Simulation summary

Task: estimate the HSE result for C on O's site with added H near the interface of amorphous Al2O3 on bixbyite In2O3(001) (6.2 Å into the bixbyite In2O3 from interface 1) (remark: one site in one model; includes a wider rearrangement of the stack; not checked against measurements).
Answer: binding energy (positive if bound) relative to interstitial H 7.3 Å into the bixbyite In2O3 (Fermi level at the CBM of bixbyite In2O3) 0.72 eV